Calculated properties

When double perovskite Ca₂FeSbO₆ is calculated with r2SCAN+U shifted to the HSE06 gap, the refractive index in the long-wavelength limit is 2.01, the clamped-ion dielectric permittivity ε(∞) is 4.05, the optical constant n at 589 nm is 2.07, the zero-frequency electronic birefringence Δn(0) is 0.017, the optical birefringence at 589 nm is 0.021 and the ν_d is 22.
When monoclinic PuH₂Br₆ (space group C2/c) is calculated with r2SCAN+rVV10 shifted to the HSE06 gap, the refractive index in the long-wavelength limit is 2.01, the clamped-ion dielectric permittivity ε(∞) is 4.05, the optical constant n at 589 nm is 2.24, the zero-frequency electronic birefringence Δn(0) is 0.149, the optical birefringence at 589 nm is 0.267 and the direct absorption onset at α = 1 μm⁻¹ is 1.69 eV.
We ran r2SCAN shifted to the HSE06 gap on RbK2ScV2O8 (space group P-3m1) and found that its refractive index in the long-wavelength limit is 1.87, its clamped-ion dielectric permittivity ε(∞) is 3.50, its optical constant n at 589 nm is 1.92, its zero-frequency electronic birefringence Δn(0) is 0.059, its optical birefringence at 589 nm is 0.062 and its ν_d is 27.
When Bi14MoO24 (space group I4/m) is calculated with r2SCAN shifted to the HSE06 gap with spin–orbit coupling, the refractive index in the long-wavelength limit is 2.94, the clamped-ion dielectric permittivity ε(∞) is 8.66, the optical constant n at 589 nm is 2.46, the zero-frequency electronic birefringence Δn(0) is 0.014, the optical birefringence at 589 nm is 0.257 and the direct absorption onset at α = 1 μm⁻¹ is 0.82 eV.
We ran r2SCAN+rVV10 shifted to the HSE06 gap on monoclinic Na₂Sc₂ZrSe₆ (space group C2/m) and found that its refractive index in the long-wavelength limit is 2.62, its clamped-ion dielectric permittivity ε(∞) is 6.88, its optical constant n at 589 nm is 2.98, its zero-frequency electronic birefringence Δn(0) is 0.315, its optical birefringence at 589 nm is 0.555 and its direct absorption onset at α = 1 μm⁻¹ is 2.55 eV.
We ran r2SCAN+rVV10 shifted to the HSE06 gap on tetragonal PN₄H₈At (space group P4/nbm) and found that its refractive index in the long-wavelength limit is 1.72, its clamped-ion dielectric permittivity ε(∞) is 2.97, its optical constant n at 589 nm is 1.76, its zero-frequency electronic birefringence Δn(0) is 0.070, its optical birefringence at 589 nm is 0.072 and its ν_d is 30.
We ran r2SCAN+rVV10 shifted to the HSE06 gap on monoclinic RaPoO₃ (space group P2₁/m) and found that its refractive index in the long-wavelength limit is 2.10, its clamped-ion dielectric permittivity ε(∞) is 4.40, its optical constant n at 589 nm is 2.18, its zero-frequency electronic birefringence Δn(0) is 0.265, its optical birefringence at 589 nm is 0.341 and its ν_d is 15.
We ran r2SCAN+rVV10 shifted to the HSE06 gap on monoclinic Sr₂GeSe₂S₂ (space group P2₁/m) and found that its refractive index in the long-wavelength limit is 2.31, its clamped-ion dielectric permittivity ε(∞) is 5.33, its optical constant n at 589 nm is 2.43, its zero-frequency electronic birefringence Δn(0) is 0.116, its optical birefringence at 589 nm is 0.137 and its direct absorption onset at α = 1 μm⁻¹ is 3.01 eV.
We ran r2SCAN+U shifted to the HSE06 gap on monoclinic Tl₂Cu₂NiF₆ (space group C2/m) and found that its refractive index in the long-wavelength limit is 1.93, its clamped-ion dielectric permittivity ε(∞) is 3.74, its optical constant n at 589 nm is 2.00, its zero-frequency electronic birefringence Δn(0) is 0.202, its optical birefringence at 589 nm is 0.233 and its ν_d is 17.
We ran r2SCAN+U shifted to the HSE06 gap on monoclinic KFePaO₅ (space group C2/c) and found that its refractive index in the long-wavelength limit is 2.20, its clamped-ion dielectric permittivity ε(∞) is 4.85, its optical constant n at 589 nm is 2.43, its zero-frequency electronic birefringence Δn(0) is 0.312, its optical birefringence at 589 nm is 0.793 and its direct absorption onset at α = 1 μm⁻¹ is 1.76 eV.
We ran r2SCAN+rVV10 shifted to the HSE06 gap on monoclinic C₈H₈N₄O₂S (space group Cc) and found that its refractive index in the long-wavelength limit is 1.76, its clamped-ion dielectric permittivity ε(∞) is 3.09, its optical constant n at 589 nm is 1.80, its zero-frequency electronic birefringence Δn(0) is 0.269, its optical birefringence at 589 nm is 0.298 and its ν_d is 27.
When C10H10Br4I2N2O2U (space group P-1) is calculated with r2SCAN shifted to the HSE06 gap with spin–orbit coupling, the refractive index in the long-wavelength limit is 1.85, the clamped-ion dielectric permittivity ε(∞) is 3.44, the optical constant n at 589 nm is 1.91, the zero-frequency electronic birefringence Δn(0) is 0.355, the optical birefringence at 589 nm is 0.408 and the ν_d is 18.
When orthorhombic KLiUTe₃ (space group Cmcm) is calculated with r2SCAN+rVV10 shifted to the HSE06 gap, the refractive index in the long-wavelength limit is 2.55, the clamped-ion dielectric permittivity ε(∞) is 6.49, the optical constant n at 589 nm is 3.26, the zero-frequency electronic birefringence Δn(0) is 0.262, the optical birefringence at 589 nm is 1.237 and the direct absorption onset at α = 1 μm⁻¹ is 1.98 eV.
When monoclinic Bi₂TeSeI₂ (space group Pm) is calculated with r2SCAN shifted to the HSE06 gap with spin–orbit coupling, the refractive index in the long-wavelength limit is 3.44, the clamped-ion dielectric permittivity ε(∞) is 11.9, the optical constant n at 589 nm is 3.79, the zero-frequency electronic birefringence Δn(0) is 0.434, the optical birefringence at 589 nm is 0.157 and the direct absorption onset at α = 1 μm⁻¹ is 1.08 eV.
When cubic Pu₂Zr₂O₇ (space group Fd3̄m) is calculated with r2SCAN shifted to the HSE06 gap, the refractive index in the long-wavelength limit is 2.17, the clamped-ion dielectric permittivity ε(∞) is 4.71, the optical constant n at 589 nm is 2.29, the direct absorption onset at α = 1 μm⁻¹ is 2.54 eV, the calculated offset of the absorption onset above the band gap is 0.07 eV and the direct absorption onset at α = 10 μm⁻¹ is 2.97 eV.
We ran r2SCAN shifted to the HSE06 gap with spin–orbit coupling on monoclinic Pb₂ScPaO₆ (space group C2/m) and found that its refractive index in the long-wavelength limit is 2.36, its clamped-ion dielectric permittivity ε(∞) is 5.56, its optical constant n at 589 nm is 2.47, its zero-frequency electronic birefringence Δn(0) is 0.064, its optical birefringence at 589 nm is 0.086 and its direct absorption onset at α = 1 μm⁻¹ is 2.85 eV.
We ran r2SCAN+rVV10 shifted to the HSE06 gap on monoclinic CN₃SO₂F₃ (space group P2₁/c) and found that its refractive index in the long-wavelength limit is 1.60, its clamped-ion dielectric permittivity ε(∞) is 2.57, its optical constant n at 589 nm is 1.62, its zero-frequency electronic birefringence Δn(0) is 0.306, its optical birefringence at 589 nm is 0.332 and its ν_d is 43.
When C8H4O6U (space group C2/c) is calculated with r2SCAN+rVV10 shifted to the HSE06 gap, the refractive index in the long-wavelength limit is 1.85, the clamped-ion dielectric permittivity ε(∞) is 3.41, the optical constant n at 589 nm is 1.90, the zero-frequency electronic birefringence Δn(0) is 0.315, the optical birefringence at 589 nm is 0.364 and the ν_d is 20.
When monoclinic C₁₂H₁₁NO₃ (space group Pc) is calculated with r2SCAN+rVV10 shifted to the HSE06 gap, the refractive index in the long-wavelength limit is 1.76, the clamped-ion dielectric permittivity ε(∞) is 3.11, the optical constant n at 589 nm is 1.81, the zero-frequency electronic birefringence Δn(0) is 0.242, the optical birefringence at 589 nm is 0.268 and the ν_d is 22.
When cubic Ba₂AlSbO₆ (space group Fm3̄m) is calculated with r2SCAN shifted to the HSE06 gap, the refractive index in the long-wavelength limit is 1.97, the clamped-ion dielectric permittivity ε(∞) is 3.89, the optical constant n at 589 nm is 2.01, the ν_d is 35, the direct absorption onset at α = 1 μm⁻¹ is 3.63 eV and the calculated offset of the absorption onset above the band gap is 0.36 eV.
We ran r2SCAN shifted to the HSE06 gap on orthorhombic Na₂CaTeS₄ (space group Imma) and found that its refractive index in the long-wavelength limit is 2.82, its clamped-ion dielectric permittivity ε(∞) is 7.96, its optical constant n at 589 nm is 3.36, its zero-frequency electronic birefringence Δn(0) is 0.255, its optical birefringence at 589 nm is 0.542 and its direct absorption onset at α = 1 μm⁻¹ is 1.87 eV.
When monoclinic Sr₂FeF₆ (space group P2₁/c) is calculated with r2SCAN+U shifted to the HSE06 gap, the refractive index in the long-wavelength limit is 1.49, the clamped-ion dielectric permittivity ε(∞) is 2.23, the optical constant n at 589 nm is 1.50, the zero-frequency electronic birefringence Δn(0) is 0.019, the optical birefringence at 589 nm is 0.019 and the ν_d is 82.
We ran r2SCAN+rVV10 shifted to the HSE06 gap on rhombohedral Yb₂(C₃H₂O₆)₃·6H₂O (space group R32) and found that its refractive index in the long-wavelength limit is 1.50, its clamped-ion dielectric permittivity ε(∞) is 2.26, its optical constant n at 589 nm is 1.51, its zero-frequency electronic birefringence Δn(0) is 0.038, its optical birefringence at 589 nm is 0.039 and its ν_d is 76.
We ran r2SCAN+U shifted to the HSE06 gap on orthorhombic SrV₃O₇ (space group Pnma) and found that its refractive index in the long-wavelength limit is 1.92, its clamped-ion dielectric permittivity ε(∞) is 3.69, its optical constant n at 589 nm is 1.96, its zero-frequency electronic birefringence Δn(0) is 0.230, its optical birefringence at 589 nm is 0.241 and its ν_d is 32.
When monoclinic Li₂RuCdH₆ (space group Cm) is calculated with r2SCAN shifted to the HSE06 gap, the refractive index in the long-wavelength limit is 1.83, the clamped-ion dielectric permittivity ε(∞) is 3.34, the optical constant n at 589 nm is 1.88, the zero-frequency electronic birefringence Δn(0) is 0.254, the optical birefringence at 589 nm is 0.290 and the ν_d is 24.
We ran r2SCAN shifted to the HSE06 gap on orthorhombic CuScSnTeSe₂ (space group Cmcm) and found that its refractive index in the long-wavelength limit is 3.61, its clamped-ion dielectric permittivity ε(∞) is 13.0, its optical constant n at 589 nm is 4.78, its zero-frequency electronic birefringence Δn(0) is 0.211, its optical birefringence at 589 nm is 0.443 and its direct absorption onset at α = 1 μm⁻¹ is 1.57 eV.
When trigonal Y₂Bi₄S₉ (space group P3̄c1) is calculated with r2SCAN shifted to the HSE06 gap with spin–orbit coupling, the refractive index in the long-wavelength limit is 3.17, the clamped-ion dielectric permittivity ε(∞) is 10.1, the optical constant n at 589 nm is 4.20, the zero-frequency electronic birefringence Δn(0) is 0.037, the optical birefringence at 589 nm is 0.167 and the direct absorption onset at α = 1 μm⁻¹ is 1.75 eV.
We ran r2SCAN+U shifted to the HSE06 gap on monoclinic CoPdP₂O₇ (space group C2) and found that its refractive index in the long-wavelength limit is 1.88, its clamped-ion dielectric permittivity ε(∞) is 3.55, its optical constant n at 589 nm is 1.97, its zero-frequency electronic birefringence Δn(0) is 0.282, its optical birefringence at 589 nm is 0.361 and its direct absorption onset at α = 1 μm⁻¹ is 2.77 eV.
We ran r2SCAN shifted to the HSE06 gap on BaZrTeO6 (space group P-31c) and found that its refractive index in the long-wavelength limit is 1.82, its clamped-ion dielectric permittivity ε(∞) is 3.32, its optical constant n at 589 nm is 1.85, its zero-frequency electronic birefringence Δn(0) is 0.072, its optical birefringence at 589 nm is 0.080 and its ν_d is 42.
When triclinic C₁₀H₂₆Co₃N₄O₂₀P₄ (space group P1̄) is calculated with r2SCAN+U+rVV10 shifted to the HSE06 gap, the refractive index in the long-wavelength limit is 1.67, the clamped-ion dielectric permittivity ε(∞) is 2.80, the optical constant n at 589 nm is 1.69, the zero-frequency electronic birefringence Δn(0) is 0.101, the optical birefringence at 589 nm is 0.109 and the ν_d is 51.
We ran r2SCAN+rVV10 shifted to the HSE06 gap on C14H16CuN6S2 (space group Cmc21) and found that its refractive index in the long-wavelength limit is 1.77, its clamped-ion dielectric permittivity ε(∞) is 3.15, its optical constant n at 589 nm is 1.82, its zero-frequency electronic birefringence Δn(0) is 0.114, its optical birefringence at 589 nm is 0.131 and its ν_d is 22.
When La(BH4)3 (space group Fm-3c) is calculated with r2SCAN shifted to the HSE06 gap, the refractive index in the long-wavelength limit is 1.57, the clamped-ion dielectric permittivity ε(∞) is 2.48, the optical constant n at 589 nm is 1.60, the ν_d is 34, the direct absorption onset at α = 1 μm⁻¹ is 6.08 eV and the calculated offset of the absorption onset above the band gap is 0.00 eV.